Ca2ZrTiO6 (space group I4/m) | DFT (PBEsol) (remark: doubtful) | hole effective mass (harmonic mean over directions) 0.723 m_e
monoclinic AlGaO6Sc2 (space group Cm) | vdW-DF-cx (remark: doubtful) | hole effective mass (harmonic mean over directions) 4.891 m_e
orthorhombic ordered Ta1.5Nb0.5O5 (space group Pmm2), +1% biaxial strain in the (001) plane | DFT (PBEsol) | hole effective mass (harmonic mean over directions) 1.746 m_e
rhombohedral Ca2O6SnZr (space group R3m) | DFT (PBEsol) | hole effective mass (harmonic mean over directions) 1.402 m_e
rhombohedral MgS4SeZn4 (space group R3m) | AM05 | hole effective mass (harmonic mean over directions) 0.410 m_e
Zn5SSe2Te2 (space group Imm2) | r2SCAN meta-GGA | hole effective mass (harmonic mean over directions) 0.277 m_e
orthorhombic AlAs4B3 (space group Imm2) | PBE+D3(BJ) (remark: doubtful: it relaxed to a cell whose proportions differ from the given one's by over 8%) | hole effective mass (harmonic mean over directions) 0.438 m_e
tetragonal HfO8TiZr2 (space group P-42m), -0.75% biaxial strain in the (001) plane | DFT (PBE) (remark: doubtful) | hole effective mass (harmonic mean over directions) 2.529 m_e
monoclinic ordered Ga1.5Al0.5O3 (space group Cm) | DFT (PBE) (remark: doubtful) | hole effective mass (harmonic mean over directions) 3.201 m_e
NaLaZr2O6 (space group I-42m) | DFT (PBEsol) | hole effective mass (harmonic mean over directions) 1.197 m_e
trigonal Al3GaIn2N6 (space group P31m) | DFT (PBE) | hole effective mass (harmonic mean over directions) 0.476 m_e
Ag2CO3 (space group P21/m) | DFT (PBE) (remark: doubtful) | hole effective mass (harmonic mean over directions) 1.157 m_e
monoclinic La2O6PbZr (space group P2_1/c) | DFT (PBE) | hole effective mass (harmonic mean over directions) 1.681 m_e
NaLaHf2O6 (space group Cmmm) | PBEsol+U (remark: doubtful) | hole effective mass (harmonic mean over directions) 1.545 m_e
Hf2ZrTiO8 (space group Pmm2) | DFT (PBE) (remark: doubtful: the differences between the cells may be largely numerical noise or rounding) | hole effective mass (harmonic mean over directions) 1.227 m_e
CsKH6SnO6 (space group R3), +2% biaxial strain in the (0001) plane | r2SCAN meta-GGA (remark: doubtful) | hole effective mass (harmonic mean over directions) 3.783 m_e